Calculated properties

crystal & symmetry & method & remark & formation enthalpy [eV/atom] \\
\hline
Mg2Co2Pb & P4/mbm & SevenNet-l3i5 (machine-learned potential) & doubtful: it relaxed to a cell whose proportions differ from the given one's by over 8% & 0.1 \\
InScO3 & #160 & DFT-r2SCAN & - & -2.8 \\